Computed values

| compound | symmetry | functional | mean Si-site bond distance (CN = 3) [Å] |
|---|---|---|---|
| CLa2Mn2Si2 | C2/m | DFT (PBEsol) | 2.306 |